Simulation summary

crystal & symmetry & system & method & remark & result & measured \\
\hline
rock salt barium monotelluride & - & - & GW (G₀W₀@PBE) & - & theoretical electronic band gap 2.5 eV & - \\
Sr2TiPbO6 & Amm2 & - & DFT (r2SCAN) & - & theoretical direct gap E$_g$,dir 1.985 eV & - \\
Ni & Fm-3m & - & DFT (LDA) & - & bulk elastic modulus 260 GPa & bulk modulus = 183 GPa (polycrystal, 293 K) \\
HfTi$_2$NbSi$_4$ & Pmmm, #47 & - & PET-OMAD-S (machine-learned potential) & - & volume per atom 15 Å³ per atom & - \\
cubic tungstic oxide & - & under uniaxial strain of +2% in the [001] direction, other dimensions fixed & DFT-PBE & - & theoretical direct gap E$_g$,dir 1.496 eV & unstrained WO3 (P21/c): smallest direct gap = 3.5 eV (direct optical gap, photoelectrochemical) \\
S4 V1 W1 & P$\bar{6}$m2 & - & DFT (LDA) & - & density of states within about 0.2 eV of the Fermi energy 0.504 states/eV per atom; maximum spin magnetic moment on a single atom 0.000 μB & - \\
ordered Sn$_{0.2}$Si$_{0.8}$C & P3m1, #156 & under uniaxial strain of +2% in the [0001] direction, other dimensions fixed & DFT-PBEsol & - & mean nearest-neighbour distance 1.926 Å; min. C–1NN distance 1.868 Å; maximum first-shell C–neighbour separation r$_{max}$ 2.063 Å & - \\
ordered GeS$_{0.25}$Se$_{0.5}$Te$_{0.25}$ & Pm, #6 & - & rev-vdW-DF2 & - & volume per atom 24 Å³ per atom & - \\
GaBNP & P3m1, #156 & - & PBE+D3 & - & volume per atom 12 Å³ per atom & - \\
Mn2FePtNi12 & Pmmm & - & DFT (LDA) & - & net magnetic moment μ 1.0 μB per atom & - \\
SrCaTiO4 & I4mm & -3% biaxial strain in the (001) plane, other dimensions held & RPBE & doubtful & m$_e$* 0.57 m₀ & - \\
ordered Si$_{2.5}$Ge$_{0.5}$N$_4$ & Cc, #9 & ε$_{biax}$ = -1% in the (001) plane & DFT (r2SCAN) & doubtful & reciprocal of the direction-averaged inverse hole effective mass 1.430 m₀ & - \\
PtCo$_3$Ge$_2$Si$_2$ & Pm, #6 & uniaxial [001] strain of +2% & DFT-PBEsol & - & density of states within about 0.2 eV of the Fermi energy 0.369 states/eV per atom; E$_{strain}$ 2.790 meV atom⁻¹; σ$_{uniaxial}$ (tensile > 0) 3.699 GPa & - \\
Pb$_3$SeTe$_2$ & C2/m, #12 & - & HSEsol & - & theoretical electronic band gap 1.0 eV & - \\
ordered In$_{1.5}$Al$_{0.5}$O$_3$ & R3, #146 & - & DFT (r2SCAN) & doubtful: it includes the strain energy of another functional's geometry & formation enthalpy -2.2 eV/atom & - \\
SnSSe & - & sheet & DFT (r2SCAN) & - & electron affinity 5.3 eV & - \\